Computed values

formula; space group; system; functional; remark; result
Pb2ZrTiO6; R3m; interstitial As; hybrid DFT (HSE06); the guest may have taken a host atom's site; r_min(As–Ti), charge state q = -3 2.45 Å
cubic strontium titanium oxide; -; As replacing O (As_O); DFT (r2SCAN); -; "r_min(As–Ti), charge state q = -1 2.25 Å; As off-site displacement, q = -1 0.24 Å"